Simulation summary

At the r2SCAN+rVV10//rev-vdW-DF2 level, CH3CHCH surface species on a Ni2Al3(10-11) slab with aluminum termination (remark: the same calculation in rev-vdW-DF2 missed its lab check) shows an energy of formation from CH4(g) and H2(g) of 2.35 eV.
At the r2SCAN level, O_i near the SiO2/4H-SiC(0001) and (000-1) interfaces (structure model 3) (0.7 Å into the amorphous SiO2 from interface 1, the Si face, (0001), of 4H-SiC against SiO2, bonded to 1 C + 1 Si at charge +2, bonded to 2 Si at charge -2, Fermi level at the VBM of 4H-SiC, against O2 molecules) (remark: one site in one model; not checked against measurements) shows a formation energy of the +2 charge state of -3.71 eV, a formation energy of the +1 charge state of -3.60 eV, a formation energy of the 0 charge state of -3.64 eV and a formation energy of the -2 charge state of 2.63 eV.
According to r2SCAN+rVV10//rev-vdW-DF2, Al(CH3CH(CH2)CH3)Br adsorbed on Al-terminated D023-ZrAl3(110) (remark: the same calculation in rev-vdW-DF2 missed its lab check) has a reaction energy to form it from solid aluminum and gaseous HBr, CH4 and H2 of 0.30 eV.
According to HSE06, Zn on Al's site near the interface of amorphous Al2O3 on amorphous InGaZnO4 (5.0 Å into the amorphous Al2O3 from interface 1, at a site bonded to 5 O, Fermi level at the VBM of amorphous InGaZnO4, against hcp Zn and fcc Al) (remark: one site in one model; not converged with the cell's size; a hybrid's energy for a metal is a doubtful reference; not checked against measurements) has a formation energy of the -1 charge state of 7.77 eV.